Calculated properties

According to r2SCAN+U, Sr$_{3}$Mn$_{2}$HfO$_{9}$ (P$\bar{3}$m1) has an electron density of states mass of 5.3 m_e, an effective density of conduction states at 300 K of 3.1e+20 per cm³, a distance to the next conduction band of its spin of 0.00 eV, a hole mass of 2.1 m_e, a hole density of states mass of 3.5 m_e and an effective density of valence states at 300 K of 1.6e+20 per cm³.